Simulation summary

[r2SCAN+rVV10] HfH₂(101) [I4/mmm] on a MgB₉N(101̄1) [R3̄m] substrate: shortest distance across = 1.39 Å, interface dipole = -0.24 eV
[r2SCAN+rVV10] K(100) [Im3̄m] on an Ag₂ZnSnS₄(001) [I4̄2m] substrate: shortest distance across = 3.15 Å, interface dipole = -2.26 eV
[r2SCAN+rVV10] Pt₂Si(112) [I4/mmm] on a BaTiO₃(112̄0) [R3m] substrate: shortest distance across = 1.71 Å, interface dipole = 1.80 eV
[r2SCAN+rVV10] TiB₂(101̄2) [P6/mmm] on a K₂HgO₂(001) [I4/mmm] substrate: shortest distance across = 1.88 Å, interface dipole = 1.89 eV
[r2SCAN+rVV10] TiRu(110) [Pm3̄m] on a MoTe₂(0001) [P6₃/mmc] substrate: shortest distance across = 2.58 Å, interface dipole = 0.32 eV
[r2SCAN+rVV10] Nb₃Te₄(101̄0) [P6₃/m] on a Na₂PtO₂(001) [Immm] substrate: shortest distance across = 2.09 Å, interface dipole = 2.01 eV
[r2SCAN+rVV10] MnSb(101̄0) [P6₃/mmc] on a Sr₂Ta₂O₇(010) [Cmcm] substrate: shortest distance across = 3.51 Å, interface dipole = 0.06 eV
[r2SCAN+rVV10] Ti₅Te₄(110) [I4/m] on a SnNb₂O₆(100) [C2/c] substrate: shortest distance across = 3.04 Å, interface dipole = 0.18 eV
[r2SCAN+rVV10] YSi₂(112̄0) [P6/mmm] on a La₂O₃(011̄1) [P3̄m1] substrate: shortest distance across = 2.17 Å, interface dipole = 1.13 eV
[r2SCAN+rVV10] Pm-3m SmRh(100) on R-3c LaAlO3(01-12): shortest distance across = 2.17 Å
[r2SCAN+rVV10] Pm-3m YAg(100) on Pnma LaAsTe(001): shortest distance across = 2.79 Å
[r2SCAN+rVV10] P-6m2 ZrTe(10-11) on P4/nmm LaOF(101): shortest distance across = 2.03 Å, interface dipole = 0.98 eV
[r2SCAN+rVV10] P-3m1 Sc2C(01-11) on F-43m TbNiSb(110): shortest distance across = 1.94 Å, interface dipole = -0.39 eV
[r2SCAN+rVV10] Zn₂SnO₄(001) [Imma] [spinel (100)] on a Si(100) [Fd3̄m] substrate: shortest distance across = 1.70 Å, interface dipole = -1.09 eV
[r2SCAN+rVV10] VN(100) [Fm3̄m] on a CuScO₂(101̄0) [P6₃/mmc] substrate: shortest distance across = 2.09 Å, interface dipole = 0.02 eV
[r2SCAN+rVV10] Pm-3m TiIr3(100) on F-43m GaSb(100): shortest distance across = 2.49 Å, interface dipole = 0.72 eV
[r2SCAN+rVV10] YRh₂(111) [Fd3̄m] on a MoSe₂(0001) [P6₃/mmc] substrate: shortest distance across = 2.40 Å, interface dipole = -0.98 eV
[r2SCAN+rVV10] TaB₂(101̄2) [P6/mmm] on a MgSe₂(100) [Pa3̄] substrate: shortest distance across = 2.56 Å, interface dipole = -0.27 eV
[r2SCAN+rVV10] Pd₃S(110) [Cmcm] on an YScO₃(100) [Pnma] substrate: shortest distance across = 2.09 Å, interface dipole = 0.69 eV
[r2SCAN+rVV10] PtIn₂(111) [Fm3̄m] on a WO₃(001) [P4/nmm] substrate: shortest distance across = 2.09 Å, interface dipole = -2.28 eV
[r2SCAN+rVV10] RuO₂(100) [P4₂/mnm] on a ZnGeP₂(110) [I4̄2d] substrate: shortest distance across = 1.60 Å, interface dipole = 1.01 eV
[r2SCAN+rVV10] P63/mmc PtSb(10-11) on P21/c Ba3P14(010): shortest distance across = 2.26 Å, interface dipole = 0.47 eV
[r2SCAN+rVV10] Ni₂Si(100) [Pnma] on a BiS₂(101̄) [C2/m] substrate: shortest distance across = 2.17 Å, interface dipole = -0.03 eV
[r2SCAN+rVV10] ZrN(100) [Fm3̄m] on a GeS(100) [Pnma] substrate: shortest distance across = 2.75 Å, interface dipole = -1.61 eV